DFT results

According to HSE06 on r2SCAN geometries, an O atom (bonded to 1 In, 1 Ga and 1 Zn; to 2 In, 1 Ga and 1 Zn without the defect; 2.61 Å from the defect) at an O vacancy (charge 0; the missing O was bonded to 1 In, 1 Ga and 1 Zn; nearest metals In at 1.6 Å, Ga at 1.6 Å, Zn at 2.7 Å, Zn at 3.1 Å and Ga at 3.4 Å) in non-crystalline InGaZnO4 (remark: such values missed their lab check; a learned potential made the glass) has a ¹⁷O QCC (C_Q) of 3.61 MHz.